Calculated properties

A Cl atom (bonded to In; accepting an H bond from O; one of 2 alike) of intact adsorbed InCl3 on a-InGaZnO4 with OH coverage of 6.9 nm⁻² (adsorption density 0.86 nm⁻²) was studied in r2SCAN on r2SCAN+rVV10 geometries (remark: one small patch, and a learned potential made the glass; the surface is metastable, as it has a lower form; partly dissociated, with a bond stretched by over 18%; a bond of the surface opens), where its atoms-in-molecules (AIM) charge on Cl in the ground state equals -0.59 e, its Bader charge of Cl with the core hole (hole charge included) equals 0.10 e, its increase in the adsorbate's Bader electron population with the core hole (an overestimate of the charge transfer) equals 0.21 and its initial-state Cl 2p3/2 CLS range over like atoms (max − min) equals 0.15 eV.